Computed values

| compound | symmetry | system | functional | remark | result |
|---|---|---|---|---|---|
| Zn2CrAl3O8 | R-3m | - | HSE06 hybrid DFT | - | calculated largest gap near EF 5.164 eV; calculated energy gap between occupied and unoccupied states 5.164 eV; largest on-site spin moment 2.611 μ_B |
| ReS6TaW | Cm, #8 | free-standing 2D crystal, 3-layer-thick film | r2SCAN meta-GGA | doubtful | E_vac − E_VBM 5.3 eV |
| La2BiFeO6 | R3 | - | DFT (PBEsol) | doubtful: two programs disagree under PBEsol | calculated largest gap near EF 0.919 eV; calculated energy gap between occupied and unoccupied states 0.919 eV |
| HfTe6TiZr | P3m1, #156 | neutral vacancy on the Hf sublattice (V_Hf), 36-site supercell | r2SCAN+D3(BJ) | - | average outward breathing displacement of the defect's nearest neighbours -0.031 angstrom; largest displacement of a host atom 0.063 angstrom |
| CaCo4LaP4 | P4/mmm, #123 | (101) surface, t_film = 3.5 Å | DFT (PBEsol) | - | magnetization M 0.2 μB per atom |
| Au4Ag5 | I4/mmm | - | mBEEF | doubtful: it includes the strain energy of another functional's geometry | heat of formation -0.1 eV per atom |
| Ca2MoN3 | P-1, #2 | (100) surface, t_film = 9.8 Å | DFT (PBEsol) | - | E_vac − E_VBM 2.8 eV |
| CaAg5 | F-43m | neutral Ag vacancy (16-fold site), 24-atom cell, Ca-rich | vdW-DF2 | doubtful: a label or description may not fit the structure that was computed | E_form 0.2 eV |